{"formula": "WAs2", "sg": "C2/m", "case": "+3% uniaxial strain along [010], other dimensions held", "xc": "DFT-HSE06", "calculated Eg [eV]": 0.00}
{"formula": "TaVMoRu", "sg": "P4mm", "case": "ε_biax = +1.5% in the (100) plane", "xc": "r²SCAN+SOC", "calculated Eg [eV]": 0.00}
{"formula": "Na3H2At", "sg": "I4/mmm", "xc": "HISS", "calculated Eg [eV]": 4.58}
{"formula": "PdZn5", "sg": "P2/m", "xc": "DFT-HSE06", "calculated Eg [eV]": 0.00}